First-principles data

IrWO6 (P21/c); hybrid DFT (HSE06); calculated band-gap energy 0.0 eV
MgCdZn2Se4 (I-42m); GW (G₀W₀@r²SCAN); calculated band-gap energy 2.8 eV
orthorhombic Ag<sub>3</sub>BS<sub>4</sub> (Pmn2<sub>1</sub>); hybrid DFT (HSE06); calculated band-gap energy 0.0 eV
monoclinic Ag<sub>3</sub>TlBr<sub>6</sub>Cl<sub>2</sub> (C2/m); hybrid DFT (HSE06); calculated band-gap energy 0.0 eV
monoclinic MgCu<sub>2</sub>F<sub>8</sub> (P2<sub>1</sub>/c); DFT (r2SCAN); calculated band-gap energy 1.2 eV
SrAu (Cmcm); DFT (r2SCAN); calculated band-gap energy 0.0 eV
monoclinic C<sub>16</sub>H<sub>12</sub>N<sub>2</sub>O<sub>5</sub>Pb (C2/c); hybrid DFT (HSE06); calculated band-gap energy 3.2 eV
Cs2RbCd2Br7 (I4/mmm); hybrid DFT (HSE06); calculated band-gap energy 2.7 eV
monoclinic In<sub>3</sub>K<sub>2</sub>RbBr<sub>6</sub> (C2/m); hybrid DFT (HSE06); calculated band-gap energy 3.4 eV
hexagonal ZnKSF (P6<sub>3</sub>mc); hybrid DFT (HSE06); calculated band-gap energy 3.9 eV
rhombohedral CrGaIn<sub>2</sub>Cl<sub>6</sub> (R-3); r²SCAN+U+rVV10; calculated band-gap energy 1.7 eV
triclinic Nb<sub>2</sub>Ca<sub>4</sub>O<sub>9</sub> (P-1); hybrid DFT (HSE06); calculated band-gap energy 4.1 eV
tetragonal Pt<sub>7</sub>ZnGe<sub>2</sub>Bi<sub>2</sub> (I4/mmm); hybrid DFT (HSE06); calculated band-gap energy 0.0 eV
trigonal MnMgCs<sub>2</sub>H<sub>6</sub> (P-3m1); DFT (r2SCAN); calculated band-gap energy 1.0 eV
tetragonal CrCu<sub>3</sub>Se<sub>4</sub> (I-42m); hybrid DFT (HSE06); calculated band-gap energy 0.0 eV
tetragonal V<sub>2</sub>ScGdO<sub>8</sub> (I-4m2); hybrid DFT (HSE06); calculated band-gap energy 4.3 eV